Si(100)-(2×1), with one OH and one H on each dimer, and every OH on the same side of the row, after 3.4 exchanges per nm² of OH for Cl, one impact of a neutral 25 eV Ar atom, θ = 0° from the surface normal, impact parameter b = 1.39 Å (Cl, height 1.9 Å) and 1.74 Å (Si, depth 0.1 Å), T_slab = 0 K, depth = 0 at the topmost host atom, negative above
functional: r2SCAN molecular dynamics
remark: one trajectory, not a mean
projectile depth after 40.7 fs: -1.62 Å
projectile depth after 89.3 fs: 0.94 Å
projectile depth after 242.2 fs: 0.92 Å
projectile depth after 384.9 fs: -0.89 Å
projectile depth after 521.5 fs: -3.81 Å

adsorbate-free W(100), one impact of a neutral 25 eV He atom, 0° off-normal, 0 K slab, initial line of flight 1.45 and 1.70 Å from two W atoms of the top layer, depth z positive into the slab from the outermost host atom
functional: r2SCAN molecular dynamics
remark: one trajectory, not a mean
projectile depth after 0.4 fs: -3.17 Å
projectile depth after 2.3 fs: -2.52 Å
projectile depth after 4.1 fs: -1.87 Å
projectile depth after 6 fs: -1.22 Å
projectile depth after 8 fs: -0.58 Å
projectile depth after 10.1 fs: 0.07 Å

reconstructed, unterminated β-Si3N4(0001) slab, one impact of a neutral 5 eV O atom, incident at 90° to the surface plane, undeflected path 1.78 Å from N and 0.46 Å from Si, respectively 0.8 and 1.9 Å beneath the highest host atom, depth positive below that atom, target temperature 0 K
functional: r2SCAN molecular dynamics
remark: one trajectory, not a mean
projectile depth after 54.7 fs: -0.13 Å
projectile depth after 68.2 fs: -0.42 Å
projectile depth after 82.1 fs: -0.63 Å
projectile depth after 103.3 fs: -0.32 Å
projectile depth after 165 fs: -0.12 Å
projectile depth after 207.1 fs: -0.24 Å

α-cristobalite SiO2(101) with 2.4 OSiMe3 and 2.4 OH per nm², one impact of a neutral 25 eV Ar atom, incident along the normal, on a line that passes 1.79 Å from H 0.4 Å above the top and 1.19 Å from H 0.1 Å below the top, slab at 0 K, depths below the host's highest atom, negative above it
functional: r2SCAN molecular dynamics
remark: one trajectory, not a mean
projectile depth after 1.2 fs: -3.04 Å
projectile depth after 7.1 fs: -2.39 Å
projectile depth after 13 fs: -1.74 Å
projectile depth after 19 fs: -1.11 Å
projectile depth after 25.1 fs: -0.47 Å
projectile depth after 31.5 fs: 0.16 Å

adsorbate-free Ru(0001), one impact of a neutral 5 eV Cl atom, normal incidence, impact parameters 0.77 Å to top-layer Ru and 1.30 Å to Ru at depth 2.0 Å, slab at 0 K, depth measured from the topmost host atom, positive inward
functional: r2SCAN molecular dynamics
remark: one trajectory, not a mean
projectile depth after 61 fs: -1.90 Å
projectile depth after 73.5 fs: -2.29 Å
projectile depth after 131.1 fs: -3.16 Å
projectile depth after 190.3 fs: -2.40 Å
projectile depth after 238.2 fs: -1.74 Å
projectile depth after 369 fs: -2.71 Å

monolayer of WS2, one impact of a neutral 15 eV Ar atom, incident along the normal, aimed at a point 0.1 Å from the middle of the widest gap between the top atoms, on a line that passes 1.73 Å from S at the top and 1.87 Å from S at the top, slab at 0 K, depths below the host's highest atom, negative above it
functional: r2SCAN molecular dynamics
remark: one trajectory, not a mean
projectile depth after 1.3 fs: -3.29 Å
projectile depth after 8.9 fs: -2.64 Å
projectile depth after 16.7 fs: -1.99 Å
projectile depth after 25 fs: -1.35 Å
projectile depth after 33.3 fs: -0.85 Å
projectile depth after 39.1 fs: -0.62 Å